Computed values

Task: estimate the r2SCAN result for Al3GaP4S12Se4 in P1 (+1% biaxial strain in the (001) plane).
Answer: volume 24.0 Å³/atom

Q: What does PBE+U give for Cs2CuVO4 in Cmc21?
A: The unit-cell edge length a is 6.225 Å, the unit cell dimension b is 13.04 Å and the lattice constant c is 8.329 Å.

Task: estimate the MACE-MPA-0 (machine-learned potential) result for orthorhombic Ba3CrN3 in Cmcm.
Answer: volume 21.9 Å³/atom

Q: What does optB88-vdW give for hexagonal In2IrMg4Pt in P-6m2?
A: The density of electronic states g(E) within roughly 0.2 eV on either side of the Fermi level is 0.515 states/eV per atom.

Task: estimate the N12 result for rhombohedral CSi5 in R32 (biaxially strained by -0.5% in the (0001) plane) (remark: doubtful: the gap is so narrow that the bands may be crossed or inverted).
Answer: calculated bandgap energy 0.05 eV

Q: What does PBEsol give for Ag2AlInSTe3 in P1?
A: The formation enthalpy is -0.32 eV atom⁻¹.

Q: What does SCAN give for trigonal LiO2Ta in P3m1 (P3m1-ordered, unlike-pair fraction 38%) (remark: doubtful: it includes the strain energy of another functional's geometry)?
A: The ΔE relative to the P63/mmc configuration is 309.8 meV/atom.

Q: What does r2SCAN-L give for orthorhombic Ag2AlBaSe4 in I222?
A: The volume is 26.0 Å³/atom.

Q: What does HSE06+D3(BJ) give for Hf2PtS6 in C2/m (at 6 GPa)?
A: The volume is 18.4 Å³/atom.

Task: estimate the MGGAC result for orthorhombic GaHg2RbTe4 in I222.
Answer: calculated bandgap energy 1.94 eV

Q: What does BLYP give for rhombohedral CsIO3 in R3m (biaxially strained by -0.8% in the (0001) plane)?
A: The electron effective mass is 0.61 m_e.

Q: What does LDA give for hexagonal AlN2Nb3 in P6_3/mmc (biaxially strained by -3% in the (0001) plane)?
A: The density of electronic states g(E) within roughly 0.4 eV on either side of the Fermi level is 0.586 states/eV per atom.

Q: What does r2SCAN+SOC give for TaNbB4 in Immm?
A: The density of electronic states g(E) within roughly 0.4 eV on either side of the Fermi level is 0.302 states/eV per atom and the ΔE relative to the P6/mmm configuration is -0.333 meV/atom.

Task: estimate the r2SCAN result for monoclinic O6Si2Ti in C2 (+1.2% uniaxial deformation along [010]).
Answer: volume 14.5 Å³/atom

Task: estimate the r2SCAN result for tetragonal Cu4Ti3 in I4/mmm.
Answer: unit-cell edge length a 3.115 Å, lattice constant c 19.84 Å, density ρ 6.864 g/cm3, mean distance to the closest neighbouring atom 2.576 Å, d_min(Cu–first shell) 2.537 Å and distance from Cu to its farthest first-shell neighbor 3.115 Å
In the lab, Cu4Ti3 (I4/mmm) shows a = 3.13, c = 19.94 Å (tetragonal).

Q: What does WC give for cubic Au4PdY in F-43m?
A: The formation enthalpy is -0.46 eV atom⁻¹.

Q: What does HSE06 give for monoclinic FLiO2Se in P2_1/m?
A: The formation enthalpy is -1.54 eV atom⁻¹.

Task: estimate the HSE12s result for CrB-type ScSi in Cmcm.
Answer: density of electronic states g(E) within roughly 0.2 eV on either side of the Fermi level 0.406 states/eV per atom and average Fermi velocity 5.747 10⁵ m/s

Task: estimate the HSE06 result for trigonal BGaP2 in P3m1 (biaxially strained by -0.8% in the (11-20) plane).
Answer: calculated minimum direct band gap 1.215 eV

Q: What does r2SCAN+D3(BJ) give for C3H6S in P21/c (at 1.5 GPa) (remark: without LO-TO splitting)?
A: The highest optical phonon frequency at Γ is 3133 cm^-1.

Q: What does PBEsol give for tetragonal ordered AlAs0.75Sb0.25 in I-42m (remark: doubtful)?
A: The direction-averaged optical dielectric constant is 10.44 and the static refractive index n(0) averaged over directions is 3.232.

Q: What does r2SCAN give for tetragonal Rh3Ti5 in P4/mmm?
A: The unit-cell edge length a is 3.073 Å, the lattice constant c is 12.84 Å, the density ρ is 7.503 g/cm3 and the mean distance to the closest neighbouring atom is 2.678 Å.

Q: What does MS1 give for CaCu4In in F-43m (at 4 GPa)?
A: The volume is 14.8 Å³/atom.

Q: What does mBEEF give for cubic LaO3Ti?
A: The density of electronic states g(E) within roughly 0.2 eV on either side of the Fermi level is 0.440 states/eV per atom.

Q: What does MACE-MPA-0 (machine-learned potential) give for cubic Ga4MnO8Zn in F-43m (+2% (111) biaxial strain, out-of-plane dimension fixed)?
A: The strain-induced change in total energy is 10.11 meV/atom and the average in-plane stress (tensile positive) is 6.994 GPa.

Q: What does HSE06 give for tetragonal As2La2Ni2SiSn in P4mm (biaxially strained by +1% in the (001) plane)?
A: The density of electronic states g(E) within roughly 0.2 eV on either side of the Fermi level is 0.454 states/eV per atom, the strain-induced change in total energy is 2.076 meV/atom and the average in-plane stress (tensile positive) is 1.559 GPa.

Task: estimate the PET-OMat-S (machine-learned potential) result for TiMnPd6 in P4/mmm.
Answer: volume 15.1 Å³/atom

Q: What does PBEsol give for tetragonal CaPd2Pt in P4/mmm?
A: The minimum optical phonon frequency ω_min at the Γ point (imaginary modes negative) is 121.2 cm^-1.

Q: What does WC give for orthorhombic Mg2MnN4P in Fmm2?
A: The net spin moment is 0.00 Bohr magnetons per atom.

Q: What does r2SCAN+rVV10+SOC give for rhombohedral AgIn2Zn in R-3m (biaxially strained by +2.4% in the (0001) plane)?
A: The density of electronic states g(E) within roughly 0.2 eV on either side of the Fermi level is 0.311 states/eV per atom, the strain-induced change in total energy is 5.823 meV/atom and the average in-plane stress (tensile positive) is 1.740 GPa.

Task: estimate the PET-OMat-S (machine-learned potential) result for tetragonal Mo3Ti4 in I4/mmm.
Answer: formation enthalpy -0.06 eV atom⁻¹

Task: estimate the rev-vdW-DF2 result for orthorhombic CSe in Pnma (0.5 GPa).
Answer: volume 23.6 Å³/atom